DFT results

The (10-14) surface of SiC (P63mc) (4H polytype, 16.5 Å slab, relaxed in the 1×1 cell, cut between atomic planes 0.16 Å apart, with Si outermost on one side and C on the other, on the side cut with C outermost, for the Si atom 0.28 Å below the outermost atom) was studied in DFT-r2SCAN (remark: may depend on the slab's thickness), where its outward relaxation relative to the bulk-terminated position equals -0.26 Å, its in-plane displacement from the bulk position equals 0.10 Å, its net Bader charge equals 2.60 e, its closest Si-C contact equals 1.767 Å and its atomic magnetic moment equals 0.00 Bohr magnetons.